Calculated properties

TiN(100) (clean surface), Mo(CO)6 adsorbed on a full inhibitor layer of benzaldehyde (bound by benzaldehyde → benzaldehyde*; 2.2 per nm²), less one molecule per cell,, 1.78 nm² cell
functional: r2SCAN+rVV10
remark: its electronic state is in doubt
shortest distance from the molecule's O to the surface's Ti: 2.11 Å
shortest distance from the molecule's C to the surface's Ti: 2.15 Å
height of the precursor's Mo above the undisturbed layer's top heavy atom: -0.1 Å
net Bader charge of the adsorbed molecule: -1.19 e

clean C54-TiSi₂(001), H2O adsorbed on a full inhibitor layer of bis(dimethylamino)dimethylsilane (bound by SiMe2(NMe2)2 → SiC4H12N* + C2H6N*; 1.3 per nm²), 1.57 nm² cell
functional: r2SCAN+rVV10
remark: the slab has a lower form
shortest distance from the molecule's O to the surface's Ti: 2.21 Å